Simulation summary

Crystal, Space group, Method, Magnetization M [μB per atom]
Sr2Fe4P3Br3, Amm2, LDA, 0.76